Computed values

double perovskite La₂MgTiO₆
functional: r2SCAN with independent particles and HSE06's gap, at long wavelengths
independent-particle birefringence Δn in the long-wavelength limit: 0.026
static refractive index in the independent-particle approximation: 2.10

ordered In₀.₇₅Ga₀.₂₅N [Cm, No. 8]
functional: r2SCAN with independent particles and HSE06's gap, at long wavelengths
independent-particle birefringence Δn in the long-wavelength limit: 0.030
static refractive index in the independent-particle approximation: 2.58

Sb₂O₃ [P2₁2₁2₁, No. 19]
functional: r2SCAN with independent particles and HSE06's gap, at long wavelengths
independent-particle birefringence Δn in the long-wavelength limit: 0.036
static refractive index in the independent-particle approximation: 2.27
lab value: Sb2O3 (valentinite): refractive index 2.35 (at 589 nm, orthorhombic); Sb2O3 (valentinite, Pccn): size of the birefringence 0.17 (single crystal)

MgZnS2 [Pna21]
functional: r2SCAN with independent particles and HSE06's gap, at long wavelengths
independent-particle birefringence Δn in the long-wavelength limit: 0.011
static refractive index in the independent-particle approximation: 2.12

huebnerite MnWO₄
functional: r2SCAN+U with independent particles and r2SCAN+U's gap, at long wavelengths
independent-particle birefringence Δn in the long-wavelength limit: 0.197
static refractive index in the independent-particle approximation: 2.35
lab value: size of the birefringence 0.13 (hübnerite, single crystal, at 589 nm), refractive index 2.22 (huebnerite, at 589 nm)

alpha-cristobalite GeO2 [P41212]
functional: r2SCAN with independent particles and HSE06's gap, at long wavelengths
independent-particle birefringence Δn in the long-wavelength limit: 0.031
static refractive index in the independent-particle approximation: 1.64
lab value: GeO2 (amorphous): refractive index 1.6; GeO2 (hexagonal, P3121): size of the birefringence 0.04

InSe₂ [C2/m, No. 12]
functional: r2SCAN with independent particles and HSE06's gap, at long wavelengths
independent-particle birefringence Δn in the long-wavelength limit: 0.487
static refractive index in the independent-particle approximation: 3.12

orthorhombic YCrO₃
functional: r2SCAN with independent particles and HSE06's gap, at long wavelengths
independent-particle birefringence Δn in the long-wavelength limit: 0.035
static refractive index in the independent-particle approximation: 2.09

CuAlSeS [I2₁2₁2₁, No. 24]
functional: r2SCAN with independent particles and HSE06's gap, at long wavelengths
independent-particle birefringence Δn in the long-wavelength limit: 0.006
static refractive index in the independent-particle approximation: 2.45

V₃MoO₆ [R3, No. 146]
functional: r2SCAN+U with independent particles and r2SCAN+U's gap, at long wavelengths
independent-particle birefringence Δn in the long-wavelength limit: 0.039
static refractive index in the independent-particle approximation: 2.67

Cu₂CoB₂O₆ [P2₁/c, No. 14]
functional: r2SCAN+U with independent particles and r2SCAN+U's gap, at long wavelengths
independent-particle birefringence Δn in the long-wavelength limit: 0.288
static refractive index in the independent-particle approximation: 2.00

beta-Bi₂Ti₄O₁₁
functional: r2SCAN with independent particles and HSE06's gap, at long wavelengths
independent-particle birefringence Δn in the long-wavelength limit: 0.110
static refractive index in the independent-particle approximation: 2.35

Ca₅In₂Sb₆ [Pbam, No. 55]
functional: r2SCAN+rVV10 with independent particles and HSE06's gap, at long wavelengths
independent-particle birefringence Δn in the long-wavelength limit: 0.390
static refractive index in the independent-particle approximation: 3.54

SrBi₄Ti₄O₁₅ [I4/mmm, No. 139]
functional: r2SCAN with independent particles and HSE06's gap, at long wavelengths
independent-particle birefringence Δn in the long-wavelength limit: 0.049
static refractive index in the independent-particle approximation: 2.44

delafossite LaCuO₂ [R3̄m, No. 166]
functional: r2SCAN with independent particles and HSE06's gap, at long wavelengths
independent-particle birefringence Δn in the long-wavelength limit: 0.122
static refractive index in the independent-particle approximation: 2.04

Ca2HgZnS4 [I-42m]
functional: r2SCAN+rVV10 with independent particles and HSE06's gap, at long wavelengths
independent-particle birefringence Δn in the long-wavelength limit: 0.065
static refractive index in the independent-particle approximation: 2.21

CuAl₂AsSe₂ [I4̄m2, No. 119]
functional: r2SCAN with independent particles and HSE06's gap, at long wavelengths
independent-particle birefringence Δn in the long-wavelength limit: 0.049
static refractive index in the independent-particle approximation: 2.60

Zn3In2O6 [P1]
functional: r2SCAN with independent particles and HSE06's gap, at long wavelengths
independent-particle birefringence Δn in the long-wavelength limit: 0.029
static refractive index in the independent-particle approximation: 1.97

Rb₃MgH₅ [I4/mcm, No. 140]
functional: r2SCAN with independent particles and HSE06's gap, at long wavelengths
independent-particle birefringence Δn in the long-wavelength limit: 0.009
static refractive index in the independent-particle approximation: 1.63

Mg3ZnS4 [P-43m]
functional: r2SCAN with independent particles and HSE06's gap, at long wavelengths
independent-particle birefringence Δn in the long-wavelength limit: 0.000
static refractive index in the independent-particle approximation: 2.04

Cu₂GeSeS₂ [Cc, No. 9]
functional: r2SCAN+rVV10 with independent particles and HSE06's gap, at long wavelengths
independent-particle birefringence Δn in the long-wavelength limit: 0.125
static refractive index in the independent-particle approximation: 3.18

Y₂Te₃ [Fddd, No. 70]
functional: r2SCAN+D4 with independent particles and HSE06's gap, at long wavelengths
independent-particle birefringence Δn in the long-wavelength limit: 0.008
static refractive index in the independent-particle approximation: 2.85

zavaritskite (BiOF) [P4/nmm]
functional: r2SCAN with independent particles and HSE06's gap, at long wavelengths
independent-particle birefringence Δn in the long-wavelength limit: 0.092
static refractive index in the independent-particle approximation: 2.13
lab value: refractive index 2.213 (zavaritskite, at 589 nm)

Cu₂BeGeSe₄ [I4̄2m, No. 121]
functional: r2SCAN with independent particles and HSE06's gap, at long wavelengths
independent-particle birefringence Δn in the long-wavelength limit: 0.070
static refractive index in the independent-particle approximation: 3.02